Simulation summary

r2SCAN with spin–orbit coupling + Boltzmann transport with a constant mean free path predicts that Y2CoGa8 in P4/mmm (r2SCAN structure) (remark: the same calculation in r2SCAN missed its lab check; so anisotropic that a polycrystal's value can lie far from the mean) has an ordinary low-field Hall coefficient R_H for B ∥ a at 295 K (negative for electrons) of -2.72 ×10⁻¹⁰ m³/C, an ordinary weak-field Hall coefficient at 295 K with the field along the c axis (negative for electron-like carriers) of -3.46 ×10⁻¹⁰ m³/C and an ordinary Hall coefficient R_0 in the weak-field limit at 295 K, averaged over directions (negative for electron-like carriers) of -2.97 ×10⁻¹⁰ m³/C. r2SCAN + Boltzmann transport with a constant relaxation time gives purple plague (AuAl2) in No. 225 (structure optimized with r2SCAN) (remark: this method missed its lab check on Hall coefficients for a constant mean free path) a normal Hall coefficient at 295 K (low field, negative for n-type conduction) of 1.60 ×10⁻¹⁰ m³/C.